Q: What does PET-OMAD-S (machine-learned potential) give for Sc2Ga3 [Immm, orthorhombic] ((100)-plane biaxial strain: +1%)?
A: The strain energy per atom is 1.596 meV per atom and the avg. in-plane stress (+ = tension) is 1.351 GPa.